Experiment gives unstrained WSe2 (2H, P63/mmc) a smallest direct gap of 1.71 eV (77 K, A exciton transition energy, exciton binding not added). According to GW (G0W0 from PBE), 2H-WSe₂ (-3% (0001) biaxial strain) has a calculated smallest direct gap of 1.991 eV. Experiment gives unstrained HfO2 (phase not stated) a smallest direct gap of 5.9 eV. According to GW (G0W0 from LDA), HfO2 [P42/nmc] (-3.6% biaxial strain in the (100) plane) has a calculated smallest direct gap of 6.287 eV.